Mn5ZnGa4 (P4/mmm) by SOGGA11 -> computed band gap 0.0 eV
Na5CuAs2 (R-3m) by PBEsol -> directionally averaged hole effective mass (harmonic mean) 0.490 mₑ